DFT results

transition-state theory on rev-vdW-DF2//r2SCAN+rVV10 (no better than guessing on published processes) predicts that the initial uptake of bis(ethylcyclopentadienyl)ruthenium with no inhibitor on bare Ru(0001) versus bare amorphous HfO2 (precursor at 10 Pa) (remark: this method missed its lab check on sticking probabilities; first steps on ideal surfaces, not a film's selectivity; one patch of a glass that a learned potential made; the limits are for a further step that takes 1 s or no time; this approach missed its lab check on selectivity; uptake on Ru(0001) may be too high; uptake on bare HfO2 may be too low) has a lower bound on log10[r(Ru(0001))/r(bare HfO2)] at 150 °C of 0.0 and an upper limit of log10 of the uptake rate on Ru(0001) over that on bare HfO2 at 150 °C of 19.6.